Calculated properties

DFT (LDA) gives lutetium-doped wurtzite AlN (8.33% of cation sites) ((0001) film at +2% biaxial strain, one quasi-random Al44Lu4N48 cell) (remark: not checked against measurements) a static relative permittivity εr normal to c at constant strain of 8.84 and an εzz (static, z ∥ c) at constant strain of 11.04.
r2SCAN+rVV10 predicts that wz-AlN:Mg,Zr with 16.7% Mg and 16.7% Zr as percentages of all cation sites ((0001) film at -3% biaxial strain, one quasi-random Al32Mg8Zr8N48 cell) (remark: not checked against measurements) has a static relative permittivity εr normal to c at constant strain of 9.35 and an εzz (static, z ∥ c) at constant strain of 11.61.
r2SCAN+rVV10 gives scandium-doped wurtzite AlN (50% of cation sites) ((0001) film at +1% biaxial strain, one quasi-random Al24Sc24N48 cell) (remark: not checked against measurements) a static relative permittivity εr normal to c at constant strain of 10.43 and an εzz (static, z ∥ c) at constant strain of 21.55.
DFT-HSE06 predicts that cation-substituted wurtzite AlN with 12.5 Mg and 12.5 Zr atoms per 100 cation sites and the dopants filling neighboring c-plane layers one at a time (stress-free, Al36Mg6Zr6N48 cell) has a static relative permittivity εr normal to c at constant strain of 9.05 and an εzz (static, z ∥ c) at constant strain of 9.98.
DFT (LDA) gives wz-AlN:Zn,V with 16.7% Zn and 8.33% V as percentages of all cation sites (stress-free, one quasi-random Al36Zn8V4N48 cell) (remark: the gap is narrow, which makes responses unsure) a static relative permittivity εr normal to c at constant strain of 10.19 and an εzz (static, z ∥ c) at constant strain of 12.22.
DFT-PBEsol gives columnar-ordered Sc-substituted wurtzite GaN (Sc on 50% of cation sites, filled columns parallel to the c axis) (stress-free, Ga24Sc24N48 cell) (remark: not checked against measurements) a static relative permittivity εr normal to c at constant strain of 11.77 and an εzz (static, z ∥ c) at constant strain of 15.26.
r2SCAN+rVV10 gives wurtzite AlN with Sc on 16.7% of the cation sites, with the dopants confined to every second basal plane (stress-free, Al40Sc8N48 cell) a static relative permittivity εr normal to c at constant strain of 8.68 and an εzz (static, z ∥ c) at constant strain of 10.48.
DFT-r2SCAN predicts that wurtzite GaN with Y on 33.3% of the cation sites ((0001) film at -1% biaxial strain, one quasi-random Ga32Y16N48 cell) (remark: not checked against measurements) has a static relative permittivity εr normal to c at constant strain of 11.50 and an εzz (static, z ∥ c) at constant strain of 14.36.
DFT-HSE06 gives gadolinium-doped wurtzite Al₀.₈₃Sc₀.₁₇N (16.7% of cation sites) (stress-free, one quasi-random Al32Sc8Gd8N48 cell) a static relative permittivity εr normal to c at constant strain of 10.05 and an εzz (static, z ∥ c) at constant strain of 12.85.
DFT (LDA) gives wz-ZnO:Li,In with 16.7% Li and 16.7% In as percentages of all cation sites (stress-free, one quasi-random Zn32Li8In8O48 cell) (remark: not checked against measurements; the gap is narrow, which makes responses unsure) a static relative permittivity εr normal to c at constant strain of 10.82 and an εzz (static, z ∥ c) at constant strain of 13.78.
DFT (LDA) gives erbium-doped wurtzite AlN (16.7% of cation sites) (stress-free, one quasi-random Al40Er8N48 cell) a static relative permittivity εr normal to c at constant strain of 9.20 and an εzz (static, z ∥ c) at constant strain of 11.45.
DFT-r2SCAN predicts that wurtzite Al0.67Sc0.33N with B on 16.7% of the cation sites ((0001) film at +1% biaxial strain, one quasi-random Al24Sc16B8N48 cell) (remark: not checked against measurements) has a static relative permittivity εr normal to c at constant strain of 11.13 and an εzz (static, z ∥ c) at constant strain of 17.12.